Computed values

With RPBE + harmonic transition-state theory on rescaled r²SCAN geometries and vibrations, we obtain for P migration by the interstitial mechanism in NiSi (Pnma) (at rest P takes a site of Ni and pushes that atom out, in the fastest direction, along [010], under 1 bar of P2, as if the solution stayed dilute and no compound formed) (remark: not checked against measurements; one saddle of the network is mostly a move of host atoms, with an assumed prefactor; reaching this path from the most stable site may cost more) a log₁₀ of the permeability Φ (atoms m⁻¹ s⁻¹) at 100 °C of -28.4, a log₁₀ of the permeability Φ (atoms m⁻¹ s⁻¹) at 400 °C of -8.1 and a log₁₀ of the permeability Φ (atoms m⁻¹ s⁻¹) at 800 °C of 1.5.
Calculations on N hopping between interstitial positions in Pd$_{2}$Si (P$\bar{6}$2m) (parallel to [001], where diffusion is fastest, NH$_{3}$ and H$_{2}$ partial pressures of 1 bar each, dilute-solution approximation, ignoring compound formation) with RPBE + harmonic transition-state theory on rescaled r²SCAN geometries and vibrations (remark: not checked against measurements; one saddle of the network is mostly a move of host atoms, with an assumed prefactor) yield a log₁₀ of the permeability Φ (atoms m⁻¹ s⁻¹) at 100 °C of -27.7, a log₁₀ of the permeability Φ (atoms m⁻¹ s⁻¹) at 400 °C of -5.0 and a log₁₀ of the permeability Φ (atoms m⁻¹ s⁻¹) at 800 °C of 5.8.
With r²SCAN + harmonic transition-state theory, we obtain for N hopping between interstitial positions in Rh (Fm$\bar{3}$m) (N$_{2}$ atmosphere at 1 bar, treated as a dilute solid solution with no compound precipitation) (remark: this method missed its lab check on diffusivities) a log₁₀ of the permeability Φ (atoms m⁻¹ s⁻¹) at 100 °C of -22.0, a log₁₀ of the permeability Φ (atoms m⁻¹ s⁻¹) at 400 °C of -4.1 and a log₁₀ of the permeability Φ (atoms m⁻¹ s⁻¹) at 800 °C of 4.3.
With r²SCAN + harmonic transition-state theory, we obtain for Cl migration by the interstitial mechanism in Ni3Al (Pm-3m) (under 1 bar of Cl2, as if the solution stayed dilute and no compound formed) (remark: not checked against measurements; run without spin, though r2SCAN would give the crystal moments; the small cell strains the interstitial, raising its energy; the small cell strains the saddle, raising its energy) a log₁₀ of the permeability Φ (atoms m⁻¹ s⁻¹) at 100 °C of -54.2, a log₁₀ of the permeability Φ (atoms m⁻¹ s⁻¹) at 400 °C of -22.2 and a log₁₀ of the permeability Φ (atoms m⁻¹ s⁻¹) at 800 °C of -7.3.
Calculations on C hopping between interstitial positions in AlRu (Pm$\bar{3}$m) (in 1 bar CH$_{4}$ + 1 bar H$_{2}$, dilute limit assumed, compound phases excluded) with RPBE + harmonic transition-state theory on rescaled r²SCAN geometries and vibrations (remark: not checked against measurements) yield a log₁₀ of the permeability Φ (atoms m⁻¹ s⁻¹) at 100 °C of -23.4, a log₁₀ of the permeability Φ (atoms m⁻¹ s⁻¹) at 400 °C of -0.5 and a log₁₀ of the permeability Φ (atoms m⁻¹ s⁻¹) at 800 °C of 10.4.
Calculations on B hopping between interstitial positions in TiSi$_{2}$ (Fddd) (shortest axis a, longest axis c, along the fastest diffusion direction [010], exposed to B$_{2}$H$_{6}$ and H$_{2}$ at 1 bar each, treated as a dilute solid solution with no compound forming) with PBEsol + harmonic transition-state theory on rescaled r²SCAN geometries and vibrations (remark: not checked against measurements; beyond the dilute limit, so only a formal value) yield a log₁₀ of the permeability Φ (atoms m⁻¹ s⁻¹) at 100 °C of -2.4, a log₁₀ of the permeability Φ (atoms m⁻¹ s⁻¹) at 400 °C of 11.1 and a log₁₀ of the permeability Φ (atoms m⁻¹ s⁻¹) at 800 °C of 17.5.
Calculations on P hopping between interstitial positions in Ir (Fm$\bar{3}$m) (in 1 bar PH$_{3}$ + 1 bar H$_{2}$, dilute limit assumed, compound phases excluded) with r²SCAN+rVV10 + harmonic transition-state theory on rescaled r²SCAN geometries and vibrations (remark: not checked against measurements; the small cell strains the interstitial, raising its energy; the small cell strains the saddle, raising its energy) yield a log₁₀ of the permeability Φ (atoms m⁻¹ s⁻¹) at 100 °C of -51.3, a log₁₀ of the permeability Φ (atoms m⁻¹ s⁻¹) at 400 °C of -18.2 and a log₁₀ of the permeability Φ (atoms m⁻¹ s⁻¹) at 800 °C of -2.8.
With r²SCAN+rVV10 + harmonic transition-state theory on rescaled r²SCAN geometries and vibrations, we obtain for O hopping between interstitial positions in TaC (Fm$\bar{3}$m) (O$_{2}$ atmosphere at 1 bar, treated as a dilute solid solution with no compound precipitation) (remark: not checked against measurements) a log₁₀ of the permeability Φ (atoms m⁻¹ s⁻¹) at 100 °C of -21.1, a log₁₀ of the permeability Φ (atoms m⁻¹ s⁻¹) at 400 °C of -3.8 and a log₁₀ of the permeability Φ (atoms m⁻¹ s⁻¹) at 800 °C of 4.3.
With PBEsol + harmonic transition-state theory on rescaled r²SCAN geometries and vibrations, we obtain for O migration by the interstitial mechanism in TaN (P-6m2) (in the fastest direction, along [001], under 1 bar each of H2O and H2, as if the solution stayed dilute and no compound formed) (remark: not checked against measurements; a lower path may have been missed) a log₁₀ of the permeability Φ (atoms m⁻¹ s⁻¹) at 100 °C of -65.6, a log₁₀ of the permeability Φ (atoms m⁻¹ s⁻¹) at 400 °C of -27.3 and a log₁₀ of the permeability Φ (atoms m⁻¹ s⁻¹) at 800 °C of -9.5.
Calculations on S hopping between interstitial positions in Mo (Im$\bar{3}$m) (in 1 bar H$_{2}$S + 1 bar H$_{2}$, dilute limit assumed, compound phases excluded) with r²SCAN + harmonic transition-state theory (remark: not checked against measurements; the barrier differs much at the rougher settings that chose the path) yield a log₁₀ of the permeability Φ (atoms m⁻¹ s⁻¹) at 100 °C of -40.6, a log₁₀ of the permeability Φ (atoms m⁻¹ s⁻¹) at 400 °C of -14.1 and a log₁₀ of the permeability Φ (atoms m⁻¹ s⁻¹) at 800 °C of -1.7.
With r²SCAN + harmonic transition-state theory, we obtain for Cl hopping between interstitial positions in AlRh (Pm$\bar{3}$m) (in 1 bar HCl + 1 bar H$_{2}$, dilute limit assumed, compound phases excluded) (remark: not checked against measurements; the small cell strains the interstitial, raising its energy; the small cell strains the saddle, raising its energy) a log₁₀ of the permeability Φ (atoms m⁻¹ s⁻¹) at 100 °C of -98.9, a log₁₀ of the permeability Φ (atoms m⁻¹ s⁻¹) at 400 °C of -47.1 and a log₁₀ of the permeability Φ (atoms m⁻¹ s⁻¹) at 800 °C of -23.0.
Calculations on S migration by the interstitial mechanism in W (Im-3m) (under 1 bar of S2, as if the solution stayed dilute and no compound formed) with RPBE + harmonic transition-state theory on rescaled r²SCAN geometries and vibrations (remark: not checked against measurements; the barrier differs much at the rougher settings that chose the path) yield a log₁₀ of the permeability Φ (atoms m⁻¹ s⁻¹) at 100 °C of -59.2, a log₁₀ of the permeability Φ (atoms m⁻¹ s⁻¹) at 400 °C of -25.3 and a log₁₀ of the permeability Φ (atoms m⁻¹ s⁻¹) at 800 °C of -9.5.
Calculations on Cl hopping between interstitial positions in Al$_{3}$Ru$_{2}$ (I4/mmm) (along the fastest axis, parallel to the (001) plane, HCl and H$_{2}$ partial pressures of 1 bar each, dilute-solution approximation, compound formation neglected) with r²SCAN + harmonic transition-state theory (remark: not checked against measurements; reaching this path from the most stable site may cost more) yield a log₁₀ of the permeability Φ (atoms m⁻¹ s⁻¹) at 100 °C of -77.4, a log₁₀ of the permeability Φ (atoms m⁻¹ s⁻¹) at 400 °C of -35.5 and a log₁₀ of the permeability Φ (atoms m⁻¹ s⁻¹) at 800 °C of -15.9.
Calculations on H hopping between interstitial positions in Ta$_{2}$N (P$\bar{3}$1m) (quantum tunneling not included, direction of highest diffusivity, lying in the (001) plane, H$_{2}$ pressure of 1 bar, extrapolated from the dilute limit neglecting compound formation) with r²SCAN + harmonic transition-state theory (remark: not checked against measurements; reaching this path from the most stable site may cost more) yield a log₁₀ of the permeability Φ (atoms m⁻¹ s⁻¹) at 100 °C of 8.1, a log₁₀ of the permeability Φ (atoms m⁻¹ s⁻¹) at 400 °C of 12.8 and a log₁₀ of the permeability Φ (atoms m⁻¹ s⁻¹) at 800 °C of 15.0.
Calculations on F hopping between interstitial positions in ZrN (Fm$\bar{3}$m) (in 1 bar HF + 1 bar H$_{2}$, dilute limit assumed, compound phases excluded) with r²SCAN + harmonic transition-state theory (remark: not checked against measurements) yield a log₁₀ of the permeability Φ (atoms m⁻¹ s⁻¹) at 100 °C of -40.8, a log₁₀ of the permeability Φ (atoms m⁻¹ s⁻¹) at 400 °C of -14.8 and a log₁₀ of the permeability Φ (atoms m⁻¹ s⁻¹) at 800 °C of -2.6.
Calculations on Br hopping between interstitial positions in Al$_{2}$Cu (I4/mcm) (parallel to [001], where diffusion is fastest, HBr and H$_{2}$ partial pressures of 1 bar each, dilute-solution approximation, ignoring compound formation) with r²SCAN+rVV10 + harmonic transition-state theory on rescaled r²SCAN geometries and vibrations (remark: not checked against measurements; the small cell strains the interstitial, raising its energy; the small cell strains the saddle, raising its energy; the whole cell distorts at a saddle, so it may depend much on the cell's size; one saddle of the network is mostly a move of host atoms, with an assumed prefactor; one hop wasn't confirmed by a DFT saddle, so a barrier may be higher) yield a log₁₀ of the permeability Φ (atoms m⁻¹ s⁻¹) at 100 °C of -40.4, a log₁₀ of the permeability Φ (atoms m⁻¹ s⁻¹) at 400 °C of -14.6 and a log₁₀ of the permeability Φ (atoms m⁻¹ s⁻¹) at 800 °C of -2.6.
With RPBE + harmonic transition-state theory on rescaled r²SCAN geometries and vibrations, we obtain for F migration by the interstitial mechanism in TiAl3 (I4/mmm) (in the fastest direction, within the (001) plane, under 1 bar each of HF and H2, as if the solution stayed dilute and no compound formed) (remark: not checked against measurements) a log₁₀ of the permeability Φ (atoms m⁻¹ s⁻¹) at 100 °C of -7.1, a log₁₀ of the permeability Φ (atoms m⁻¹ s⁻¹) at 400 °C of 3.9 and a log₁₀ of the permeability Φ (atoms m⁻¹ s⁻¹) at 800 °C of 9.1.
Calculations on O hopping between interstitial positions in AlCo (Pm$\bar{3}$m) (in 1 bar H$_{2}$O + 1 bar H$_{2}$, dilute limit assumed, compound phases excluded) with r²SCAN + harmonic transition-state theory (remark: not checked against measurements; run without spin, though r2SCAN would give the crystal moments; the barrier differs much at the rougher settings that chose the path) yield a log₁₀ of the permeability Φ (atoms m⁻¹ s⁻¹) at 100 °C of -19.0, a log₁₀ of the permeability Φ (atoms m⁻¹ s⁻¹) at 400 °C of -1.5 and a log₁₀ of the permeability Φ (atoms m⁻¹ s⁻¹) at 800 °C of 6.8.
Calculations on S hopping between interstitial positions in AlTi (P4/mmm) (parallel to [001], where diffusion is fastest, H$_{2}$S and H$_{2}$ partial pressures of 1 bar each, dilute-solution approximation, ignoring compound formation) with r²SCAN + harmonic transition-state theory (remark: not checked against measurements; run without spin, though r2SCAN would give the crystal moments) yield a log₁₀ of the permeability Φ (atoms m⁻¹ s⁻¹) at 100 °C of -14.9, a log₁₀ of the permeability Φ (atoms m⁻¹ s⁻¹) at 400 °C of 0.8 and a log₁₀ of the permeability Φ (atoms m⁻¹ s⁻¹) at 800 °C of 8.2.
Calculations on H hopping between interstitial positions in Al (Fm$\bar{3}$m) (without tunneling correction, p(H$_{2}$) = 1 bar, dilute limit assumed, compound formation ignored) with r²SCAN+rVV10 + harmonic transition-state theory on rescaled r²SCAN geometries and vibrations (remark: the same calculation in r2SCAN missed its lab check on activation energies) yield a log₁₀ of the permeability Φ (atoms m⁻¹ s⁻¹) at 100 °C of 5.8, a log₁₀ of the permeability Φ (atoms m⁻¹ s⁻¹) at 400 °C of 11.9 and a log₁₀ of the permeability Φ (atoms m⁻¹ s⁻¹) at 800 °C of 14.8.
Calculations on B migration by the interstitial mechanism in Co (P63/mmc) (ferromagnetic, in the fastest direction, within the (001) plane, under 1 bar each of B2H6 and H2, as if the solution stayed dilute and no compound formed) with RPBE + harmonic transition-state theory (remark: this method missed its lab check on diffusivities) yield a log₁₀ of the permeability Φ (atoms m⁻¹ s⁻¹) at 100 °C of 8.9.
Calculations on O hopping between interstitial positions in RuSi (Pm$\bar{3}$m) (in 1 bar H$_{2}$O + 1 bar H$_{2}$, dilute limit assumed, compound phases excluded) with r²SCAN+rVV10 + harmonic transition-state theory on rescaled r²SCAN geometries and vibrations (remark: not checked against measurements; reaching this path from the most stable site may cost more) yield a log₁₀ of the permeability Φ (atoms m⁻¹ s⁻¹) at 100 °C of -40.3, a log₁₀ of the permeability Φ (atoms m⁻¹ s⁻¹) at 400 °C of -13.2 and a log₁₀ of the permeability Φ (atoms m⁻¹ s⁻¹) at 800 °C of -0.5.
With RPBE + harmonic transition-state theory on rescaled r²SCAN geometries and vibrations, we obtain for F hopping between interstitial positions in AlSc (Pm$\bar{3}$m) (F$_{2}$ atmosphere at 1 bar, treated as a dilute solid solution with no compound precipitation) (remark: not checked against measurements; beyond the dilute limit, so only a formal value) a log₁₀ of the permeability Φ (atoms m⁻¹ s⁻¹) at 100 °C of 40.5, a log₁₀ of the permeability Φ (atoms m⁻¹ s⁻¹) at 400 °C of 30.6 and a log₁₀ of the permeability Φ (atoms m⁻¹ s⁻¹) at 800 °C of 26.1.
With RPBE + harmonic transition-state theory on rescaled r²SCAN geometries and vibrations, we obtain for C migration by the interstitial mechanism in Nb (Im-3m) (under 1 bar each of CH4 and H2, as if the solution stayed dilute and no compound formed) (remark: the same calculation in r2SCAN missed its lab check on diffusivities; beyond the dilute limit, so only a formal value) a log₁₀ of the permeability Φ (atoms m⁻¹ s⁻¹) at 100 °C of 7.8, a log₁₀ of the permeability Φ (atoms m⁻¹ s⁻¹) at 400 °C of 16.8 and a log₁₀ of the permeability Φ (atoms m⁻¹ s⁻¹) at 800 °C of 21.1.